First-principles data

gas-phase ligand-exchange reaction Zr(N(CH₃)₂)4 + SiH₂Cl₂ → Zr(N(CH₃)₂)3Cl + SiH₂ClN(CH₃)₂ by ωB97M-V//ωB97X-D3(BJ) (remark: not checked against measurements) → H(TS) − ΣH(isolated starting reactants) at 298 K for step 2 of 2 on the singlet path -45.4 kJ mol⁻¹
gas-phase ligand transfer SiH₂(OCH₃)₂ + SiH₄ → SiH₃OCH₃ + SiH₃OCH₃ by ωB97M-V//ωB97X-D3(BJ) (remark: not checked against measurements; part of the path wasn't followed, so the barrier may be higher) → H(TS) − ΣH(isolated reactants) at 298 K for the singlet path 102.4 kJ mol⁻¹
gas-phase protolysis MoCp2Cl2 + N2H4 → Mo(NH2NH)Cp2Cl + HCl by PBE0-D3(BJ)//ωB97X-D3(BJ) (remark: the same calculation in ωB97M-V missed its lab check on activation energies) → H(TS) − ΣH(isolated starting reactants) at 298 K for step 2 of 2 on the singlet path 39.0 kJ mol⁻¹
the gas-phase protolysis Pt(MeCp)(CH3)3 + HBr → Pt(MeCp)(CH3)2Br + CH4 by PBE0-D3(BJ)//ωB97X-D3(BJ) (remark: the same calculation in ωB97M-V missed its lab check on activation energies) → H(TS) − ΣH(isolated starting reactants) at 298 K for step 2 of 2 on the singlet path 78.8 kJ mol⁻¹
homogeneous gas reaction in which RuCl₂(CO)₂ oxidatively adds HI to afford RuHCl₂I(CO)₂ by CCSD(T)//ωB97X-D3(BJ) (remark: the same calculation in ωB97M-V missed its lab check on activation energies; one step's saddle wasn't found in DFT; its basis overbinds saddles with such heavy atoms, so the barrier is probably too low) → H(TS) − ΣH(isolated starting reactants) at 298 K for step 1 of 2 on the singlet path 55.2 kJ mol⁻¹
gas-phase ligand exchange Rh(Me-amd)(CO)2 + AlCl3 → RhCl(CO)2 + Al(Me-amd)Cl2, Me-amd: N,N'-dimethylacetamidinate by r²SCAN-D4//ωB97X-D3(BJ) (remark: not checked against measurements) → H(TS) − ΣH(isolated starting reactants) at 298 K for step 2 of 2 on the singlet path -103.2 kJ mol⁻¹
ligand-exchange pathway from Ni(CH₃)Cl + Al(CH₃)₃ to Ni(CH₃)₂ + Al(CH₃)₂Cl in the gas phase by r²SCAN-D4//ωB97X-D3(BJ) (remark: not checked against measurements) → relative enthalpy of the triplet transition state for step 2 of 2 at 298 K (separated reactants = 0) -40.5 kJ mol⁻¹
the gas-phase ligand exchange VOCl3 + Al(N(CH3)2)3 → VO(N(CH3)2)Cl2 + Al(N(CH3)2)2Cl by PW6B95-D3(BJ)//ωB97X-D3(BJ) (remark: not checked against measurements; one step's saddle wasn't found in DFT) → H(TS) − ΣH(isolated starting reactants) at 298 K for step 1 of 2 on the singlet path -51.8 kJ mol⁻¹
gas-phase silylation Ir(EtCp)(CO)2 + SiH4 → Ir(SiH3)(CO)2 + EtCpH, EtCpH: 1-ethylcyclopentadiene by PBE0-D3(BJ)//ωB97X-D3(BJ) (remark: not checked against measurements) → H(TS) − ΣH(isolated starting reactants) at 298 K for step 2 of 2 on the singlet path 108.5 kJ mol⁻¹
gas-phase protolysis Pt(CH3)2(cod) + PH3 → Pt(CH3)(PH2)(cod) + CH4, cod: 1,5-cyclooctadiene by PBE0-D3(BJ)//ωB97X-D3(BJ) (remark: the same calculation in ωB97M-V missed its lab check on activation energies) → H(TS) − ΣH(isolated starting reactants) at 298 K for step 2 of 2 on the singlet path 90.6 kJ mol⁻¹
the gas-phase ligand exchange Ta((CH3)3CN)(N(CH3)2)3 + BCl3 → Ta((CH3)3CN)(N(CH3)2)2Cl + BCl2N(CH3)2 by PBE0-D3(BJ)//ωB97X-D3(BJ) (remark: not checked against measurements) → H(TS) − ΣH(isolated starting reactants) at 298 K for step 2 of 2 on the singlet path -137.6 kJ mol⁻¹
gas-phase ligand exchange Pt(CH₃)₂(cod) + SiH₂I₂ → Pt(CH₃)(cod)I + SiH₂ICH₃, cod: 1,5-cyclooctadiene by PW6B95-D3(BJ)//ωB97X-D3(BJ) (remark: not checked against measurements; part of the path wasn't followed, so the barrier may be higher) → H(TS) − ΣH(isolated starting reactants) at 298 K for step 2 of 2 on the singlet path 63.8 kJ mol⁻¹
the gas-phase reaction RuCp2 + Si(OCH3)(OSiH3)3 → Ru(CH3O)Cp + Si(OSiH3)3(cyclo[CHCHCHCHCH]), second reactant: a molecular model of a methoxy group; surface modeled: silica by PW6B95-D3(BJ)//ωB97X-D3(BJ) (remark: not checked against measurements; another of the model's groups binds in the highest saddle, which may lie too low; a lower saddle may exist) → H(TS) − ΣH(isolated starting reactants) at 298 K for step 2 of 2 on the singlet path 281.5 kJ mol⁻¹
gas-phase reaction Mo(N(CH3)2)4 + Si(NH2)4 → Mo(N(CH3)2)3(NH2) + Si(NH2)3(N(CH3)2), second reactant: a molecular model of an amino group; surface modeled: silicon nitride by PBE0-D3(BJ)//ωB97X-D3(BJ) (remark: not checked against measurements; DFT didn't confirm the whole path) → H(TS) − ΣH(isolated starting reactants) at 298 K for step 1 of 2 on the singlet path 27.3 kJ mol⁻¹
homogeneous gas reaction in which RhCl(CO)₂ oxidatively adds GeH₄ to afford RhH(GeH₃)Cl(CO)₂ by PW6B95-D3(BJ)//ωB97X-D3(BJ) (remark: the same calculation in ωB97M-V missed its lab check on activation energies) → H(TS) − ΣH(isolated starting reactants) at 298 K for step 2 of 2 on the singlet path -68.4 kJ mol⁻¹
gas-phase ligand exchange Ir(hfac)(CO)2 + Si2H6 → IrH(CO)2 + CF3C(O)CHC(CF3)OSiH2SiH3, hfac: hexafluoroacetylacetonate by PBE0-D3(BJ)//ωB97X-D3(BJ) (remark: not checked against measurements; DFT didn't confirm the whole path; part of the path wasn't followed, so the barrier may be higher) → H(TS) − ΣH(isolated starting reactants) at 298 K for step 1 of 2 on the singlet path 59.0 kJ mol⁻¹